First-principles data

monoclinic RbKSiTeS<sub>2</sub> [C2/m, no. 12]
functional: r²SCAN+rVV10
volume per atom: 32 A^3/atom

CsK2InBr4 [P2/m]
functional: r²SCAN+rVV10
volume per atom: 38 A^3/atom

Zr3Co8Cu [R3m]
functional: r²SCAN
volume per atom: 13 A^3/atom

orthorhombic Cr<sub>2</sub>RhWO<sub>8</sub> [Cmmm, no. 65]
functional: r²SCAN+U
volume per atom: 10 A^3/atom

LiYZn2Ge2 [P-3m1]
functional: r²SCAN
volume per atom: 18 A^3/atom

triclinic C<sub>7</sub>H<sub>11</sub>MnN<sub>5</sub>O<sub>7</sub> [P-1, no. 2]
functional: r²SCAN+rVV10
volume per atom: 9 A^3/atom

monoclinic FeNb<sub>4</sub>C<sub>2</sub>S<sub>4</sub> [P2/m, no. 10]
functional: r²SCAN
volume per atom: 15 A^3/atom

CuMoTeO6 [P-421m]
functional: r²SCAN+U+rVV10
volume per atom: 13 A^3/atom